Calculated properties

With MACE-MPA-0 (machine-learned potential), we obtain for NaO2Cl (space group C2/c) a shear modulus (Hill average) of 10.51 GPa, a Young's modulus (Hill average) of 27.19 GPa, a Poisson's ratio (Hill average) of 0.293, a longitudinal speed of sound in a polycrystal of 3.903 km/s, a transverse speed of sound in a polycrystal of 2.111 km/s and an elastic Debye temperature of 278.9 K.
Calculations on orthorhombic FeCoSi (iron cobalt silicide) (space group Pnma, no. 62) (+2.4% equibiaxial strain in (010)) with DFT (LDA) yield a density of states within about 0.4 eV of the Fermi level of 1.290 states/eV per atom, a spin polarisation near the Fermi level of -17.96 % and a largest spin moment on one atom of 0.641 μB.
Calculations on tetragonal Ba3Sc2Cu2O5S2 (space group I4/mmm, no. 139) (+1% equibiaxial strain in (110)) with DFT-PBEsol yield a volume of 16.4 Å³ per atom.
With SG4, we obtain for trigonal thallous nitrite (space group P3_121, no. 152) (+2.4% equibiaxial strain in (0001)) a theoretical band gap of 1.55 eV.